First-principles data

TlSrCl3 (Cmcm) / HSE06 hybrid DFT / calculated band gap: 4.9 eV